DFT results

Formula, Symmetry, Case, Method, Remark, Result
Tl4GaSi3Te9, R-3m, -, r²SCAN+rVV10, -, shear modulus μ 5 GPa; E 15 GPa
GeTe, P213, -, HSE06, -, "computed smallest direct band-gap energy E_g,dir 1.12 eV"
La2O2(CO3), Cmcm, -, r²SCAN, -, formation energy per atom -3.0 eV atom⁻¹
ScMoO2, C2/c, -, Boltzmann equation in r²SCAN+U, -, "relative contribution of phonon coherences to the lattice thermal conductivity at 300 K (BTE, r2SCAN+U) 1.00 %; mean fractional phonon linewidth ⟨Γ/ω⟩ at T = 300 K from r²SCAN+U 1.0 %"
LiThSb2, I4/mmm, (103)-oriented surface, r²SCAN+rVV10, -, surface energy γ 0.9 J/m2
Na2NiSi11, P42/mmc, no spin, HSE06, -, density 2.60 g cm⁻³
Ag3Sn2Ge3P6, I-43m, (110)-oriented surface, r²SCAN+rVV10, -, VBM depth below vacuum 5.1 eV
Au7InGa3Rh3O14, P-3, -, Boltzmann equation in r²SCAN, -, "ratio of maximum to minimum directional lattice thermal conductivity at 300 K from the Boltzmann transport equation with the r2SCAN functional 1.58; lowest directional κ_L at 300 K (r2SCAN, phonon BTE) 11.02 W/(m·K); average phonon linewidth-to-frequency ratio at 300 K from the Boltzmann transport equation with r2SCAN 1.15 %; isotropic average of the lattice thermal conductivity tensor at 300 K (Boltzmann transport, r2SCAN meta-GGA) 13.16 W/(m·K); r2SCAN orientationally averaged lattice thermal conductivity κ_lat for 50 nm grains at 300 K 5.5 W/(m·K)"
LaTh2CuAs4, I-42d, (100) surface, r²SCAN, may be polar, surface energy γ 1.1 J/m2
Sn2SeS, Pmc21, (011)-oriented surface, r²SCAN+rVV10, -, surface energy γ 0.4 J/m2
ScOsGe, P-62m, "gap: HSE06, wavelength: 365, period: 100, width: 30, height: 150", "PBEsol, with independent particles", -, n_film(365 nm) 3.33; k_film(365 nm) 3.28
Li2Ge2S5, Pmm2, -, r²SCAN+D4, -, density 2.81 g cm⁻³; energy relative to competing phases 24 meV per atom
Sc2B2N, R-3m, -, r²SCAN, -, formation energy per atom -1.4 eV atom⁻¹
BaCa2O3, P-3m1, -, r²SCAN, -, density 4.58 g cm⁻³; energy relative to competing phases 88 meV per atom; crystal binding energy relative to isolated atoms 5.43 eV atom⁻¹
Ca2HfSnN4, R-3m, -, HSE06, -, "N_v*K* (electrons, HSE06) 4.2; smallest principal electron effective mass (HSE06) 0.40 m_e; HSE06 conduction-band effective mass in the heavy-mass direction 0.84 m_e; HSE06 minimum direct CB1–CB2 splitting near the CBM 2.07 eV; assured N_v*K* for electrons (HSE06) 4.2; assured electron density-of-states effective mass (HSE06) 1.27 m_e"
Nb2RhB2, P4/mnc, (212)-oriented surface, r²SCAN, -, surface energy γ 2.7 J/m2